First-principles data

formula & symmetry & theory & formation energy [eV per atom] \\
\hline
SiGeO4 & P-3m1 & DFT-LDA & -2.32 \\